Computed values

amorphous HfO2 with 6.7 OH per nm², full inhibitor layer of (dimethylamino)dimethyl(octyl)silane (bound by SiMe2(nOct)(NMe2) + H* → SiC10H23* + C2H7N), 1.19 nm² cell, 2.5 molecules per nm² / r2SCAN+rVV10 (remark: one patch of a glass that a learned potential made; sensitive to the site; this layer may not form) / diameter of the widest opening once the most weakly held molecule is removed: 1.9 Å / fraction of the surface covered by the molecules' van der Waals spheres: 0.96 / diameter of the widest opening: 1.6 Å / mean height of the molecules' top atoms above the surface: 8.9 Å
bare Co(0001), reaction RuCp2 → C10H9Ru* + H* (by C-H scission; RuCp2 = bis(cyclopentadienyl)ruthenium), 0.84 nm² cell / r2SCAN+rVV10 (remark: this method missed its lab check on barriers; a higher saddle may lie on the way) / transition-state energy (relative to the separated reactants): -0.56 eV
bare Cu(111) slab, reaction 2 PC6H6O3* → PC6H6O2* + PC6H5O3* + HO* at a full inhibitor layer of phenylphosphonic acid (bound by PhPO3H2 → PC6H6O3* + ½ H2; 4.7 per nm²), 1.48 nm² cell / optB88-vdW//r2SCAN+rVV10 (remark: r2SCAN+rVV10 missed its lab check on layers' densities and losses; other bonds change too; the products may lie far above their lowest places) / reaction energy (to the adsorbed products): 2.23 eV
bare W(110) slab, triisobutylaluminium adsorbed on a full inhibitor layer of aniline (bound by aniline → C6H6N* + ½ H2; 2.7 per nm²), less one molecule per cell,, 1.48 nm² cell / optB88-vdW//r2SCAN+rVV10 (remark: not checked against measurements) / molecular adsorption energy (negative if bound): -1.82 eV
amorphous TiO2 with 4.1 OH per nm², carrying the product of O-H* + MoO2(acac)2 → O-MoO2(acac)* + Hacac, reaction MoO2(acac)* + H2 → MoHO2* + Hacac, 1.46 nm² cell, gas at 10 Pa / transition-state theory on HSE06-D3(BJ)//r2SCAN+rVV10 (remark: not checked against measurements; a higher saddle may lie on the way; one patch of a glass that a learned potential made; the precursor's own reaction is doubtful) / Arrhenius activation energy of the reaction from the adsorbed state (250 °C): 1.53 eV / log10 of the rate constant of the reaction from the adsorbed state in s⁻¹ (250 °C): -3.0 / log10 of the reverse rate constant in s⁻¹ (250 °C): 5.6 / log10 of the reaction probability per collision (250 °C): -16.3
hydroxylated wurtzite ZnO(0001) (5.6 bridging OH/nm²), reaction [C4H9S]* + Ru(EtCp)2 → EtCp* + [C4H9S]Ru(EtCp) (Ru(EtCp)2 = bis(ethylcyclopentadienyl)ruthenium) at a full inhibitor layer of butanethiol (bound by BuSH + OH* → C4H9S* + H2O; 5.5 per nm²), 1.44 nm² cell, gas at 10 Pa / transition-state theory on HSE06-D3(BJ)//r2SCAN+rVV10 (remark: not checked against measurements; from a constrained structure, not a true saddle; the final products' energy is unknown; the polar slab has an unscreened field; with estimated vibrations) / log10 of the net rate per site in s⁻¹, ignoring competing reactions (150 °C): -99.9 / log10 of the net rate per site in s⁻¹, ignoring competing reactions (250 °C): -81.0 / log10 of the net rate per site in s⁻¹, ignoring competing reactions (350 °C): -68.1
bare Ru(0001) slab, reaction MoO2(acac)2 → MoO(acac)2* + O* (MoO2(acac)2 = bis(acetylacetonato)dioxomolybdenum), 1.57 nm² cell / rev-vdW-DF2//r2SCAN+rVV10 (remark: not checked against measurements; other bonds change too) / reaction energy (from the separated reactants to the adsorbed products): -3.26 eV
bare TiN(100), bis(ethylcyclopentadienyl)ruthenium adsorbed on a full inhibitor layer of phenylphosphonic acid (bound by PhPO3H2 → PC6H6O3* + ½ H2; 4.5 per nm²), less one molecule per cell,, 1.78 nm² cell / transition-state theory on rev-vdW-DF2//r2SCAN+rVV10 (remark: not checked against measurements; with estimated vibrations) / log10 of the rate constant of molecular desorption in s⁻¹ (150 °C): 12.2